Formula	Space group	Method	Voigt–Reuss–Hill shear modulus [GPa]	Aggregate Young's modulus Y (VRH) [GPa]	C11 [GPa]	C12 [GPa]	C13 [GPa]	C33 [GPa]
Sr3PdAl3Ge2	P-62m	MACE-MPA-0 (machine-learned potential)	26.30	66.95	64.66	35.18	35.02	115.3